Calculated properties

C2H6Mg (P21/c) | r²SCAN+D3(BJ) | average Mg-site bond length (2 nearest neighbors): 2.195 Å